DFT results

According to PBEsol, the rock-salt zirconium carbide(001) surface (d_slab = 11.7 Å) has a surface energy of 1.83 J/m2. In experiments on ZrC (Fm-3m), the mean surface energy is 0.9 J/m².
At the PBE0 level, manganese incorporated on the ruthenium sublattice (Mn_Ru) in half-Heusler RuTaSb (substitution level 1/8) shows a calculated widest gap near the Fermi level of 0.460 eV, a calculated gap between filled and empty levels of 0.000 eV, a net spin moment of the cell of 1 μB and a largest spin moment on one atom of 2.247 μB.
At the PBEsol level, the (100) surface of Zn3SSe2 (Cmc21) (17.6 Å film) shows a surface energy of 0.39 J/m2.
At the PBE level, a neutral Si vacancy in Si4GeC3 (P-43m) (32-atom cell) shows a mean outward shift of the defect site's first shell of neighbours of -0.420 Å and a largest shift of a host atom of 1.734 Å.